Computed values

Task: estimate the r2SCAN+U result for KNiAl2(PO4)3·2H2O [C2/c].
Answer: mh at 16° to [100] 5.1 mₑ, b-axis hole effective mass 12 mₑ and hole eff. mass (16° from ab-plane normal) 41 mₑ

Task: estimate the r²SCAN result for TiPd4Pt [Cmmm].
Answer: volume per atom 15 A^3/atom

Q: What does r²SCAN give for SrFeGaP [P4/nmm]?
A: The phosphorus 3p occupation number per atom is 4.3 and the DOS-weighted average of E − EF over occupied P 3p states is -4.01 eV.

Q: What does r²SCAN give for AcAgHg2F8 [I-4m2]?
A: The main component Vzz of the EFG tensor at Ag is 1.41 ×10²¹ V/m², the EFG asymmetry parameter η at the Ag site is 0.00, the main component Vzz of the EFG tensor at Ac is 9.78 ×10²¹ V/m², the EFG asymmetry parameter η at the Ac site is 0.00, the main component Vzz of the EFG tensor at F is 3.28 ×10²¹ V/m² and the EFG asymmetry parameter η at the F site is 0.93.